First-principles data

| formula | symmetry | functional | theoretical bandgap [eV] |
|---|---|---|---|
| CsGaS2-mC16 | C2/c | HSE06 | 4.4 |